Calculated properties

SCAN run on W₂MoReS₈ (space group Pmm2) finished: density of states within about 0.4 eV of the Fermi level = 0.231 states/eV per atom
GFN1-xTB (tight binding) run on TiPtSe₄ (space group P3̄m1), substitutional antimony impurity at the platinum site (Sb(Pt)), substituted fraction x = 1/6 (remark: doubtful: it relaxed to a cell whose proportions differ from the given one's by over 8%) finished: density of states within about 0.4 eV of the Fermi level = 0.886 states/eV per atom
PBEsol run on TiTaC₂ (space group R3̄m), substitutional vanadium impurity at the tantalum site, substituted fraction x = 1/8 finished: density of states within about 0.4 eV of the Fermi level = 0.309 states/eV per atom
MS2 run on Zr₂Ga (space group I4/mcm), substitutional zinc impurity at the gallium site (Zn(Ga)), substituted fraction x = 1/8 finished: density of states within about 0.4 eV of the Fermi level = 1.034 states/eV per atom
r2SCAN+rVV10 run on NbMoSe₄ (space group P6̄m2) (remark: doubtful) finished: density of states within about 0.4 eV of the Fermi level = 0.376 states/eV per atom
LDA run on Sn2Pt2S2SbSe5 (space group P3m1), middle pair finished: density of states within about 0.4 eV of the Fermi level = 0.342 states/eV per atom
PBE run on PdSe₂ (space group Pa3̄), substitutional sulfur impurity at the selenium site (S(Se)), substituted fraction x = 1/16 finished: density of states within about 0.4 eV of the Fermi level = 0.575 states/eV per atom
PBEsol run on Tl₂SbBi (space group P4/mmm), substitutional sulfur impurity at the bismuth site (S(Bi)), substituted fraction x = 1/8 finished: density of states within about 0.4 eV of the Fermi level = 0.528 states/eV per atom
AM05 run on NbMoCSi (space group P3m1) (remark: doubtful: the average over energy may be far from the value at the Fermi level itself, and can even change the other way) finished: density of states within about 0.4 eV of the Fermi level = 0.611 states/eV per atom
r2SCAN+D3(BJ) run on Ta₂Mo₂SSe₇ (space group P3m1), substitutional arsenic impurity at the selenium site (As(Se)) (site 4 of 7), x_As = 4.76% (remark: doubtful) finished: density of states within about 0.4 eV of the Fermi level = 0.439 states/eV per atom
PBEsol run on SrRuO3 (space group I4/mcm), N substituting for O (6-fold site), 4.17% N finished: density of states within about 0.4 eV of the Fermi level = 0.550 states/eV per atom, spin polarisation near the Fermi level = -17.33 %, net spin moment of the cell = 10.29 μB, largest spin moment on one atom = 1.199 μB
PBE run on ordered LaSe₀.₇₅S₀.₂₅ (space group Pm3̄m) finished: density of states within about 0.4 eV of the Fermi level = 0.621 states/eV per atom
r2SCAN run on Ti₂CGe MAX phase (space group P6₃/mmc) finished: density of states within about 0.4 eV of the Fermi level = 0.397 states/eV per atom
rev-vdW-DF2 run on CuSn₃O₄ (space group P4mm) finished: density of states within about 0.4 eV of the Fermi level = 0.202 states/eV per atom
PBE run on YCrO4 (space group I41/a) finished: density of states within about 0.4 eV of the Fermi level = 0.332 states/eV per atom, spin polarisation near the Fermi level = 98.53 %, largest spin moment on one atom = 0.762 μB
rSCAN run on beta-Ti3Au (space group Pm-3n), Hf substituting for Ti, 4.17% Hf finished: density of states within about 0.4 eV of the Fermi level = 1.012 states/eV per atom